Computed values

According to r²SCAN + one-dimensional multiphonon theory with HSE06 coupling, a missing Ga atom (VGa) in β-Ga₂O₃ (Ga site with O coordination number 4 and average bond distance 1.84 Å, supercell moment 2 μB for charge -1, 1 μB for charge -2, metastable atomic arrangement for charge -1) (remark: one charge is never the lowest (negative U); the host also self-traps holes; from an extrapolated curve; near or past the s-wave limit, so it only shows fast capture; depends on where the coupling is taken; such values missed their lab check badly, and real capture can be far faster) has a hole trapping cross-section at 300 K, direct multiphonon mechanism, trap charge -2 before capture of 1.3e-13 cm².

At the HSE06 ΔSCF on r²SCAN+rVV10 geometries level, an N atom (in C6H14NSi; bonded to 2 C and Si; accepting an H bond from O) of the adsorbed product of the step O-H* + SiMe3(NC4H8) → O-SiMe2(NC4H8)* + CH4 on α-cristobalite SiO₂(101) with 4.9 Q³ silanols/nm² (areal coverage of 0.61 per square nanometer) (remark: not checked against measurements; the product may have lower forms) shows a core-level N 1s binding-energy shift (relative to N bonded to 2 C and Si in gaseous SiMe3(NC4H8)) of 0.97 eV.

At the r²SCAN level, near-interfacial V_O in a stack of nitrided SiO₂ on the polar basal planes of 4H-SiC (in amorphous SiO₂, 3.9 Å from interface 1 (nitrided SiO₂ on Si-face 4H-SiC(0001)), site bonded to 2 Si) (remark: one site in one model; shallow levels aren't counted) shows a stable charge state q for all Fermi levels in the 4H-SiC gap of 0.00 e.

According to HSE06 (relaxed in HSE06), a substitutional H on an O site in amorphous indium gallium oxide (In/Ga = 1/1) (remark: a learned potential made the glass; not checked against measurements; the RPA puts such levels lower in energy; some of its traps are shallow in r2SCAN, and may ionise in a larger cell) has a transition energy E(+1/-1), standard deviation over sites of 0.32 eV and a standard deviation over sites of the transition level ε(+1/-1), including any exothermic hop at each charge of 0.28 eV.